{"formula": "gas-phase dissociative electron attachment e⁻ + Ru(CO)(NH3) → Ru(NH3)⁻ (as loosely held pieces) + CO", "xc": "B2GP-PLYP-D3(BJ)//ωB97X-D3(BJ)", "remark": "not checked against measurements", "thermochemical threshold energy at 0 K [eV]": 2.38}
{"formula": "Ni(PF3)3 adsorbed on Ni/Si-terminated NiSi(111) precovered with 13.0 Si per nm²", "case": "1.54 nm² cell", "xc": "optB88-vdW//rev-vdW-DF2", "remark": "the same calculation in rev-vdW-DF2 missed its lab check on clean surfaces; the search may have missed a lower arrangement of the layer", "formation energy (against Ni(s), HF(g), PH3(g) and H2(g)) [eV]": -7.35, "change in adsorption energy from the clean surface (positive if weaker) [eV]": 0.14}
{"formula": "wurtzite AlN", "case": "arsenic atom occupying a nitrogen lattice site, charge 0, atom: Al with 3 N at 1.87 to 1.88 Å and 1 As at 2.23 Å, 2.2 Å from the defect", "xc": "r2SCAN ΔSCF", "remark": "such values missed their lab check, which had only other elements", "core-level Al 2p binding-energy shift (relative to the perfect crystal) [eV]": -0.51, "initial-state part of the Al 2p shift (relative to the perfect crystal) [eV]": -0.24, "final-state (screening) part of the Al 2p shift (relative to the perfect crystal) [eV]": -0.27}
{"formula": "dimer-reconstructed Si(100)-(2×1) surface with each dimer atom capped by one F", "case": "etch step (*Si)SiF3 + *Ge-F → *Si + *Ge + SiF4(g) (SiF4 leaving, with a neighbour's F; once the site has reacted with 2 F2; Ge in place of one of the site's Si neighbours), 1.18 nm^2 surface supercell", "xc": "transition-state theory on HSE06-D3(BJ)//r2SCAN+rVV10", "remark": "r2SCAN+rVV10 missed its lab check on barriers", "log10 of the rate constant of crossing the barrier in s⁻¹ (25 °C)": 0.2, "log10 of the rate constant of crossing the barrier in s⁻¹ (250 °C)": 5.8, "log10 of the rate constant of crossing the barrier in s⁻¹ (600 °C)": 8.8}